monoclinic Mn2O4Ra (#11) by r²SCAN -> Néel transition temperature 133 K, magnetic transition temperature from mean-field theory (MFT) 323 K, ΘCW -368 K, bandwidth of the spin-wave dispersion 46 meV, fastest spin-wave speed 18 km s⁻¹